Calculated properties

formula	space group	theory	remark	top optical phonon [cm-1]
Zr7HfC4As	R3m, No. 160	MACE-MPA-0 (machine-learned potential)	without LO-TO splitting	491